formula & space group & functional & result \\
\hline
CaMn2O3 & Cmmm & PBEsol+DMFT & largest lasting moment of a d shell in the paramagnet 4.714 μB; largest instantaneous moment of a d shell 4.743 μB \\
Al6As6BSb & R3m & PBEsol & volume 22.5 Å³ per atom \\